Computed values

Formula  Symmetry  Method  Atomic volume [Å³/atom]
Na₂NiSe₂  C2/m, No. 12  r2SCAN+rVV10  22.0
HgGaCl4  C2/m  rev-vdW-DF2  30.1